| Crystal | Space group | Theory | Formation enthalpy [eV per atom] |
|---|---|---|---|
| Rb2SrSn2Se4 | C2/m | r2SCAN | -1.2 |